{"compound": "BaGa6", "space_group": "Cmcm", "method": "vdW-DF2", "N(E) within ~0.4 eV of E_F [states/eV per atom]": 0.347}
{"compound": "Y2Pt10Cd3Ga", "space_group": "No. 38", "method": "SCAN+rVV10", "N(E) within ~0.4 eV of E_F [states/eV per atom]": 0.470}
{"compound": "TaNb2MoS8", "space_group": "Pmm2", "system": "+1% uniaxial strain along [100], other dimensions held", "method": "HSE06+D3(BJ)", "N(E) within ~0.4 eV of E_F [states/eV per atom]": 0.373}
{"compound": "TiMoGe", "space_group": "Pnma", "system": "at 2.5 GPa", "method": "DFT-LDA", "N(E) within ~0.4 eV of E_F [states/eV per atom]": 0.562}